Computed values

DFT-PBEsol run on NaCu₂AsSe₄ (P-42m, No. 111) finished: D_calc = 4.840 g cm⁻³, ⟨dNN⟩ = 2.502 Å, unit cell dimension a = 5.179 Å, c-axis length = 6.919 Å, average nearest-neighbor distance at the 6-coordinate Na site = 3.130 Å